First-principles data

At the DFT (LDA) level, a Pt₂HfCa(010) slab (space group Amm2, #38) (5.1 Å thick layer) shows a γ_surf of 1.61 J/m². At the RPBE level, a zirconium silicate(110) slab (space group I4₁/amd, #141) (4.7 Å thick layer) shows a γ_surf of 1.03 J/m². According to SevenNet-0 (machine-learned potential), a cuprous oxide(111) slab (space group Pn3̄m, #224) (5.0 Å thick layer) has a γ_surf of 0.73 J/m². According to DFT (PBE), a rhombohedral lanthanum oxyfluoride(112̄0) slab (4.0 Å thick layer) (remark: doubtful: it includes the strain energy of another functional's geometry) has a γ_surf of 0.67 J/m².